Computed values

Within r²SCAN, MnCoB (No. 69) is found to have a formation energy of -0.2 eV per atom.
Ru2Be2Al (P4/mbm) was studied in r²SCAN, where its formation energy equals -0.6 eV per atom.
Within HSE06, CaGaF5 (C2/c) is found to have a calculated band gap of 8.4 eV.
Within r²SCAN, Sc5Tl4 (P63/mcm) is found to have a calculated band gap of 0.0 eV.
The (31-2) surface of Sr2GaRuO6 (C2/m) was studied in r²SCAN, where its surface energy equals 1.4 J/m².
ScIn2S4 (No. 166) was studied in rev-vdW-DF2, where its magnetic moment equals 0.0 μB per atom.
Within RPBE, a (0001) slab of ScFe6Sn6 (No. 191) is found to have an adsorption energy of O by RPBE of 0.26 eV, an adsorption energy of CO by RPBE of -0.82 eV and an adsorption energy of O less that of CO by RPBE of 1.08 eV.
Within r2SCAN+rVV10, a (01-1) slab of BiZrO4 (No. 2) is found to have a surface energy of 0.9 J/m².
Within r2SCAN+rVV10, a (11-20) slab of Sc3Ir2In3 (No. 189) is found to have a surface energy of 1.6 J/m².
Cu2MgSiSe3S (Cm) was studied in r²SCAN (remark: no self-trapped carrier was found), where its hole self-trapping energy equals 0.00 eV.
Within r²SCAN, Mn3Si (No. 225) is found to have an elongation of the equilibrium shape of 1 and a flatness of the equilibrium shape of 1.
LiBa4CuO4(CO3)2 (No. 121) was studied in r²SCAN, where its formation energy equals -2.3 eV per atom.
Interstitial N (N_i) in HfTi3N4 (No. 221) was studied in r²SCAN, where its binding energy of one added N atom equals -2.98 eV, its volume that one added N atom takes up equals 10.8 Å³ and its change of the cell's net moment with one N atom added equals 0.00 μB.
Mg16MnSn15O48 (No. 146) was studied in r2SCANh, where its calculated band gap equals 4.1 eV.
Within r²SCAN, a (107) slab of Sc2Mg4Co (No. 139) is found to have a surface energy of 1.0 J/m².
Within r²SCAN, Y3Rh (No. 62) is found to have a volume of 27 Å³ per atom.
NiUO4 (Imma) was studied in r2SCAN+U+rVV10, where its shear modulus equals 64 GPa and its Young's modulus equals 167 GPa.
Pb7ZnZr8O24 (P1) was studied in PBEsol, where its volume equals 14 Å³ per atom.
Within rev-vdW-DF2, rhombohedral Sb2Se3 (No. 166) is found to have a magnetic moment of 0.0 μB per atom.
Zr8O2N3 (No. 12) was studied in HSE06, where its volume equals 15 Å³ per atom.
RbAg2SbS4 (P3221) was studied in r2SCAN+rVV10, where its density equals 4.36 g/cm³, its energy above competing phases equals 6 meV/atom and its cohesive energy equals 3.27 eV/atom.
Within r²SCAN, D019 YAl3 is found to have a magnetic moment of 0.0 μB per atom.
Measurements on Hg (solid, R-3m) find a work function of 4.43 eV (polycrystal, 173 K). A (10-10) slab of alpha-Hg (No. 166) was studied in r2SCAN+rVV10, where its work function equals 4.3 eV.
In experiments on Nb5Ge3 (I4/mcm), the density is 8.55 g/cm³ (W5Si3 type, X-ray density). Within r²SCAN, tetragonal Nb5Ge3 is found to have a density of 8.50 g/cm³, an energy above competing phases of 13 meV/atom, a cohesive energy of 6.00 eV/atom and a states at Fermi level of 0.45 per eV per atom.